With rev-vdW-DF2, we obtain for ordered GeS₀.₂₅Se₀.₇₅ (Pm, no. 6) a hole effective mass (harmonic mean over directions) of 0.520 m_0. Calculations on GeHf₃O₈ (Immm, no. 71) with r2SCAN+rVV10 yield a hole effective mass (harmonic mean over directions) of 1.786 m_0.